Simulation summary

## hexagonal SrGa2P2 (P63/mmc)
vdW-DF-C09 results
average volume per atom: 22.3 Å3/atom

## cubic FePb2TaO6 (Fm-3m)
PET-OMat-S (machine-learned potential) results
average volume per atom: 12.7 Å3/atom